| Compound | Symmetry | Method | B_0 [GPa] |
|---|---|---|---|
| TiVGe4 | F222 | PET-OMAD-S (machine-learned potential) | 127 |